Simulation summary

Cd4Br5Cl3 (space group Pm)
functional: r²SCAN+D4
theoretical band gap E_g: 3.58 eV

rhombohedral Mg4SSe2Te (space group R3m)
functional: r2SCAN meta-GGA
ρ: 3.182 g cm⁻³
mean NN distance: 2.558 Å
cell parameter a: 4.239 Å
unit-cell parameter c: 41.73 Å
Mg-site bond length averaged over the 4 nearest neighbours: 2.604 Å

rhombohedral RbKNb2O6 (space group R3m)
functional: r²SCAN+D3(BJ)-ATM
static dielectric constant: 27.7

Sr2AlVO6 (space group Fm-3m)
functional: DFT (PBEsol)
remark: without LO-TO splitting
highest-frequency Γ mode without LO–TO splitting: 804 1/cm